Mg15V2O18 in C2 was studied in r2SCAN+U, where its volumetric mass density equals 3.78 g cm⁻³ and its energy above the lowest-energy combination of other phases equals 20 meV atom⁻¹.
Within optB86b-vdW, NaLi5BeTe4 in C2/c is found to have a volumetric mass density of 3.61 g cm⁻³ and an energy above the lowest-energy combination of other phases of 78 meV atom⁻¹.
Within HSE06, as a correction to r2SCAN+rVV10, the (0001) surface of HgOS in R-3m (remark: the crystal distorts in a learned potential) is found to have an ionization energy (HSE06) of 8.05 eV and an E_vac − EC (HSE06) of 5.12 eV.
La5Th3Ti4N14 in P4mm was studied in r2SCAN, where its weighted surface energy of the Wulff shape equals 1.07 J/m², its percentage of total facet area from the dominant form in the equilibrium morphology equals 44 %, its Wulff shape flatness equals 1.72, its elongation of the Wulff shape equals 1, its sphericity Ψ of the equilibrium particle shape equals 0.85 and its formation energy ΔEf for a 5 nm crystallite equals -1.637 eV per atom.
The (10-10) facet of Mn3Fe2Ge3 in P63/mcm was studied in r2SCAN, where its workfunction equals 4.97 eV.
Within r2SCAN+rVV10, VSb2I2 in R-3m is found to have a formation energy of -0.48 eV per atom.
K2Sc6Te9 in P-3m1 was studied in r2SCAN+rVV10, where its elastic shear modulus equals 25 GPa and its elastic modulus equals 62 GPa.
Within r2SCAN, Th2Nb2C3 in C2/m is found to have a formation energy of -0.48 eV per atom.